Calculated properties

With DFT (LDA), we obtain for a (10-11) film of IrPd2Sn4 (about 11 Å thick (on the ordered crystal's own axes), with Ge for the outermost Sn) a density of states within about 0.2 eV of the Fermi level of 0.392 states/eV per atom.
With r2SCAN+rVV10, we obtain for substitutional P on the S site (P_S) (5-fold site) in CsLiMgS₂ in #12 (1/12 substitution) a substitution energy of 3.46 eV.